First-principles data

AgHg₂Si₂F₁₃ (101̄) (P1̄)
functional: r2SCAN meta-GGA
γ_surf: 0.16 J m⁻²

GaSn₂Sb (101̄2) (P3m1)
functional: r2SCAN+rVV10
γ_surf: 0.68 J m⁻²

Co₈Si (100) (I4/mmm)
functional: r2SCAN meta-GGA
γ_surf: 2.41 J m⁻²

FeRu (210) (Pm3̄m)
functional: r2SCAN meta-GGA
γ_surf: 2.86 J m⁻²

PrB₂O₄Cl (101) (P2₁)
functional: r2SCAN+rVV10
γ_surf: 0.89 J m⁻²

LiFe₂O₂(BO₃) (Pbam), (201) surface
functional: r2SCAN+U
γ_surf: 0.81 J m⁻²

CaNbO₃ (100) (Pnma)
functional: r2SCAN meta-GGA
γ_surf: 1.38 J m⁻²

TaNiB (P-62m), (21-30) surface, no spin
functional: r2SCAN meta-GGA
γ_surf: 3.28 J m⁻²

NiPd₂Zn (100) (Fm3̄m)
functional: r2SCAN meta-GGA
γ_surf: 1.55 J m⁻²

FeMoF₆ (112̄6) (R3̄)
functional: r2SCAN+U
γ_surf: 0.73 J m⁻²

AlSiCN (101̄0) (P3m1)
functional: r2SCAN meta-GGA
remark: may be polar
γ_surf: 2.79 J m⁻²

Si₅C₂O₁₄ (112) (P4̄n2)
functional: r2SCAN meta-GGA
γ_surf: 1.00 J m⁻²

Fe₃ReO₈ (010) (P1)
functional: r2SCAN meta-GGA
remark: may be polar
γ_surf: 0.42 J m⁻²

BaIn (010) (Cmcm)
functional: DFT (PBEsol)
γ_surf: 0.30 J m⁻²

CoBr₂ (110) (Pna2₁)
functional: r2SCAN+rVV10
γ_surf: 0.37 J m⁻²

Ce2MnSe4 (P21), (111) surface
functional: r2SCAN meta-GGA
γ_surf: 0.49 J m⁻²

La10ThCoNiSb11 (P1), (110) surface
functional: r2SCAN meta-GGA
γ_surf: 0.84 J m⁻²

MnCo₃ (0001) (P6₃/mmc)
functional: r2SCAN meta-GGA
γ_surf: 1.97 J m⁻²

KFeO₂ (213) (I4̄2d)
functional: r2SCAN meta-GGA
remark: may be polar
γ_surf: 0.99 J m⁻²

Nb2Fe (P-3m1), (01-11) surface
functional: r2SCAN meta-GGA
γ_surf: 2.45 J m⁻²

YbSc₂S₄ (102) (Pnma)
functional: r2SCAN meta-GGA
γ_surf: 0.79 J m⁻²

VP (I41md), (110) surface
functional: r2SCAN meta-GGA
γ_surf: 2.24 J m⁻²

Ti2ON2 (C2/m), (100) surface
functional: r2SCAN meta-GGA
γ_surf: 1.07 J m⁻²

MgCd₂As₂ (101̄1) (P3̄m1)
functional: r2SCAN+rVV10
γ_surf: 0.73 J m⁻²